Computed values

formula; system; method; remark; binding energy Eb of the hafnium 4f7/2 level with respect to the vacuum level of the surface without adsorbates (calibrated to one measured line) [eV]
hydroxylated (1̄11) facet of m-HfO₂ bearing 2.3 terminal and 2.3 bridging OH groups plus 2.3 adsorbed H₂O per nm²; "surface Hf atom (bonded to 8 O; 2.2 Å below the adsorbate-free surface's top heavy atom) beside reacted XeF2 (split into Xe (with no bond to the surface) and 2 × F (on Hf)), surface coverage 0.76 nm⁻²"; r2SCAN ΔSCF on r2SCAN+rVV10 geometries; "its lab check passed, but had no case like this; its calibration, in a metal, may not carry over; other products may be lower; less sure for a transition metal in a compound"; 20.96